Simulation summary

With DFT (PBE), we obtain for the (11-20) face of InYAl₂N₄ (space group P3m1, No. 156) (5.1 Å film) an E_vac − E_VBM of 4.2 eV.
With DFT-LDA, we obtain for a 2D slab of Bi₂In₂As₃Br₃ (remark: doubtful) an E_vac − E_VBM of 5.8 eV.
With PBE+D3(BJ), we obtain for a 2D slab of Pt₄Tl₂Bi₃I₃ (space group Cm, No. 8) (1 layer) (remark: doubtful) an E_vac − E_VBM of 4.8 eV.
Calculations on the (010) face of tantalum pentoxide (Ta₂O₅) (space group Cmmm, No. 65) (6.6 Å film) with SCAN yield an E_vac − E_VBM of 5.9 eV.
With HSE06@PBE, we obtain for the (11-20) face of CuPt-ordered GaAlAs₂ (8.1 Å film) an E_vac − E_VBM of 5.5 eV.
Calculations on the (100) face of layered perovskite KLaTiO₄ (5.7 Å film) with HSE06 hybrid DFT yield an E_vac − E_VBM of 5.1 eV.
With DFT (PBEsol), we obtain for the (11-20) face of silver indium telluride (AgInTe₂) (space group R3m, No. 160) (4.7 Å film) an E_vac − E_VBM of 5.4 eV.
With HSE06@PBE, we obtain for the (11-20) face of Mg₂PCl (space group P3m1, No. 156) (4.0 Å film) an E_vac − E_VBM of 5.6 eV.